Simulation summary

When neutral V(Pd) (14-fold site) in Cu5Pd5B2 [F-43m, no. 216] (24-atom cell) is calculated with r2SCAN meta-GGA, the average DOS within approximately ±0.4 eV of the Fermi level is 0.308 states/eV per atom. When Na(Ca) in brownmillerite-type Al2Ca2O5 (1 in 8) is calculated with PBEsol+D3(BJ) (remark: doubtful: the moment doesn't fit the electron count, so bands are partly filled on this k-mesh), the total spin moment per cell is 0.777 μB and the maximum site-projected spin moment is 0.095 μB. When B2NP [P-4m2, no. 115] is calculated with DFT (PBEsol), the shear sound speed (polycrystalline) is 8.062 km s⁻¹ and the elastic Debye temperature θ_D is 1291 K. We ran DFT-LDA on a neutral Si vacancy (next to 1 Fe, 6 Mn and 6 Si) in Mn3FeSi4 [R3] (32-atom cell, from the pure elements) (remark: doubtful: it includes the strain energy of another functional's geometry) and found that its formation energy E_f is 4.00 eV. We ran r2SCAN meta-GGA on a SnAgCsCl6(11-20) slab [P312, no. 149] (10.2 Å film) and found that its surface formation energy is 0.22 J m-2. When Y2MgCa [P4/mmm, no. 123] is calculated with r2SCAN meta-GGA, the lattice parameter along the a axis is 3.789 Å, the c is 9.129 Å, the D_calc is 3.068 g/cc, the mean nearest-neighbour (NN) spacing is 3.379 Å and the shortest nearest-neighbor distance is 3.242 Å. We ran HSE06+D3 on NbSe2Br2 [C2/m, no. 12] and found that its electron effective mass m* is 1.21 m_0. We ran PET-OMat-S (machine-learned potential) on BiNi2SbAsP [P21, no. 4] and found that its shear sound speed (polycrystalline) is 2.204 km s⁻¹ and its elastic Debye temperature θ_D is 278.8 K. We ran r²SCAN+D3(BJ) on a sheet of InSe2 [C2/m] (1 layer) and found that its electron affinity χ is 4.98 eV. When Al(Zn) (site 4 of 5) in Zn7PtSr2 [C222, no. 21] (1 in 21) is calculated with r2SCAN meta-GGA, the lattice parameter along the a axis is 6.000 Å, the b is 6.128 Å, the c is 10.80 Å, the average of the 5 shortest interatomic distances from the doping site is 2.615 Å and the ΔV/V (per-atom volumes) is 0.544 %. When a freestanding sheet of TlLaI [P-3m1, no. 164] (1 layer) is calculated with G0W0+BSE (remark: doubtful), the binding energy of the lowest Q = 0 exciton is 0.346 eV and the excitation energy of the lowest-lying bright excitonic state is 0.841 eV. We ran HSE06 hybrid DFT on Ge(O) (site 3 of 3) in V2CaO6 [C2/m, no. 12] (1 in 18) and found that its theoretical ε(lowest unoccupied) − ε(highest occupied) is 2.643 eV and its total spin moment per cell is 4 μB. When Al(Zn) in Zn2AuBaSi [I4mm, no. 107] (1 in 10) is calculated with r2SCAN meta-GGA, the energy of substitution is -0.22 eV. When a freestanding sheet of ReNb3Se8 is calculated with DFT (PBEsol), the average DOS within approximately ±0.4 eV of the Fermi level is 0.447 states/eV per atom, the electron spin polarization in an energy window around E_F is 0.41 % and the maximum site-projected spin moment is 0.034 μB. When neutral Fe(Co) (site 1 of 3) in Co3Fe13 [P4/mmm, no. 123] (32-atom cell) is calculated with PBEsol+DMFT, the largest lasting magnetic moment of any d shell in the paramagnetic regime is 1.918 μB and the largest instantaneous d-shell magnetic moment is 2.404 μB. When Gd substituting for La in LaYIrZn [F-43m] (1 in 8) is calculated with r2SCAN meta-GGA, the energy of substitution is -0.24 eV. When neutral V(C) (site 8 of 8) in Zr3Hf5C8 [P3m1, no. 156] (48-atom cell) is calculated with r2SCAN meta-GGA, the average DOS within approximately ±0.4 eV of the Fermi level is 0.226 states/eV per atom. We ran HSE06 hybrid DFT on neutral V(Si) (site 1 of 2) in Sn3Si4Ge7 [R3, no. 146] (28-atom cell, from the pure elements) (remark: doubtful: it includes the strain energy of another functional's geometry) and found that its formation energy E_f is 3.22 eV. We ran r2SCAN meta-GGA on AuPt3La [Imm2, no. 44] and found that its average DOS within approximately ±0.4 eV of the Fermi level is 0.799 states/eV per atom and its highest zone-center phonon frequency of the computed cell is 191.3 cm⁻¹. When NiPtS4 [P-1, no. 2] is calculated with HISS, the theoretical band-gap energy is 0.00 eV. When Bi substituting for Pb in Sr2PbSnO6 [P21/c] (1 in 4) is calculated with DFT (PBEsol), the energy of substitution is -0.19 eV. We ran SevenNet-0 (machine-learned potential) on the (001) surface of KAsF6 [C2/m] (4.2 Å film) and found that its surface formation energy is 0.04 J m-2. When a Sn3Ge4C(11-20) slab [P3m1, no. 156] (8.1 Å film) is calculated with HISS, the average DOS within approximately ±0.2 eV of the Fermi level is 0.291 states/eV per atom. When a (110)-oriented film of In4ZnCa5 (about 8 Å thick, with Cd for the outermost In) is calculated with HSE06 hybrid DFT (remark: doubtful), the average DOS within approximately ±0.2 eV of the Fermi level is 0.606 states/eV per atom. We ran Stillinger-Weber (force field) on Cd2ZnS2Te [Cm] and found that its softest optical mode frequency at q = 0 (negative if unstable) is 84.40 cm⁻¹. We ran DFT (PBEsol) on neutral S(Ag) in chalcopyrite-type FeAgS2 (40-atom cell, from the pure elements) and found that its formation energy E_f is 0.90 eV. When neutral Cu(Sn) in SnCuNi2 [P4/mmm, no. 123] (32-atom cell, from the pure elements) is calculated with DFT (PBEsol), the formation energy E_f is 0.64 eV. We ran HSE06 hybrid DFT on a VNb5(110) slab [C2/m, no. 12] (6.1 Å film) and found that its vacuum work function is 3.45 eV. We ran BEEF-vdW on Sb(Te) (next to 4 Cd) in HgCd3SeTe3 [P3m1, no. 156] (1 in 12) and found that its energy of substitution is 1.50 eV. When an AuNaSe2(010) slab [P21/c, no. 14] (8.4 Å film) is calculated with r2SCAN meta-GGA, the theoretical direct gap E_g,dir is 0.416 eV. We ran PBE0-1/3 on GaAl3In6P10 [Pm, no. 6] and found that its theoretical band-gap energy is 3.10 eV. We ran r²SCAN+rVV10 on a Cd2GeSe4(101) slab [I-42m, no. 121] (10.5 Å film) and found that its VBM depth below vacuum is 6.08 eV.